Calculated properties

AMSET (on r²SCAN's bands) predicts that MgInBr3 [#62] has a μe in the photodiode of 9.1 cm² V⁻¹ s⁻¹ and a photodiode hole mobility μh of 2.8 cm² V⁻¹ s⁻¹.

AMSET (on r²SCAN's bands) gives BaAlBO4 [#146] (wavelength: 430, thickness: 400, diameter: 20, bias: 0.8, gap: HSE06, bands: semilocal) a μe in the photodiode of 17.7 cm² V⁻¹ s⁻¹ and a photodiode hole mobility μh of 2.2 cm² V⁻¹ s⁻¹.

AMSET (on HSE06's bands) predicts that HgCd2Te2Se [#119] (wavelength: 850, thickness: 600, diameter: 5, bias: 1.2, gap: G0W0, bands: hse06) has a μe in the photodiode of 959.6 cm² V⁻¹ s⁻¹ and a photodiode hole mobility μh of 66.9 cm² V⁻¹ s⁻¹.

AMSET (on HSE06's bands) predicts that Ba4BiSbO [I4mm] has a μe in the photodiode of 87.9 cm² V⁻¹ s⁻¹ and a photodiode hole mobility μh of 81.7 cm² V⁻¹ s⁻¹.